Simulation summary

r2SCAN gives Mg8RhPd2 (Immm, No. 71) a CIE L* of 81, an a* (CIELAB colour) of 7, a b* of 2 and a chroma C* of 7.

HSE06 gives Co(NH3)3(CN)3 (R-3, No. 148) a theoretical VBM–CBM gap of 6.0 eV.

r2SCAN gives Pd2Au5In4 (P2/m, No. 10) a real dielectric function ε_1(633 nm) of -19 and an imaginary dielectric function ε_2(633 nm) of 15.

r²SCAN+rVV10 predicts that Pb(SH)Br (C2/m, No. 12) has an E_above_hull of 7 meV/atom, a cohesive energy of 3.12 eV per atom, a mass density of 5.68 g/cm³ and an E_form (SOC) of -0.559 eV per atom.